Calculated properties

- B2 PdAl in Pm-3m, r2SCAN structure: LAK ballistic conductance per area (across the (001) plane) 0.905 ×10¹⁵ S/m², ballistic conductance per area (across the (110) plane) 0.920 ×10¹⁵ S/m², ballistic conductance per area (across the (111) plane) 0.951 ×10¹⁵ S/m²